Task: estimate the r2SCAN+rVV10 result for Sr2GaSbAs [P21/m].
Answer: electrons per atom (filled shells, Ga 4s) 1.2, band centre from the Fermi level (filled shells, Ga 4s) -7.21 eV, electrons per atom (filled shells, Ga 4p) 2.4, electrons per atom (filled shells, Sb 5s) 1.6, band centre from the Fermi level (filled shells, Sb 5s) -9.56 eV and electrons per atom (filled shells, Sb 5p) 4.0